Simulation summary

## surface reaction HCOOH_ads → COOH_ads + H_ads on Ir(111) with 2.9 × 10¹⁴ cm⁻² of preadsorbed PF<sub>3</sub>, 1.03 nm² cell
harmonic transition-state theory on r2SCAN+rVV10//rev-vdW-DF2 results
remark: the same calculation in rev-vdW-DF2 missed its lab check on clean surfaces' barriers; any barrier to entering the layer is left out
log10 of the unblocked reaction probability per gas-surface encounter at 300 °C (no blocking by the layer): -1.0